crystal & symmetry & method & result \\
\hline
TlWSbO6 & Ima2, No. 46 & DFT-r2SCAN & magnetic moment per atom 0.0 μB per atom \\
In2Se3 & R3m & HSE06+D3 & magnetic moment per atom 0.0 μB per atom \\
IrGaGe & Cm & isotropic Eliashberg theory in PBEsol & T_c (isotropic Migdal–Eliashberg) 1.4 K \\
RbGeF3 & P21/m & DFT-r2SCAN & ρ 3.61 g/cm^3; ΔE vs. competing phases 67 meV atom⁻¹; E_coh 4.09 eV atom⁻¹ \\
NaSr2BiS4 & Cmmm, No. 65 & DFT-r2SCAN & ρ 4.26 g/cm^3 \\
CaH & P4/nmm, No. 129 & vdW-DF3-opt2 & formation energy from the elements -0.5 eV atom⁻¹ \\
BaYAu2Si2 & P-3m1, No. 164 & DFT-r2SCAN & formation energy from the elements -0.8 eV atom⁻¹ \\
WOBr4 & I4, No. 79 & r2SCAN+rVV10 with independent particles and HSE06's gap, where absorption reaches 1 per μm & photon energy at which the absorption coefficient reaches 1 μm⁻¹ 1.81 eV \\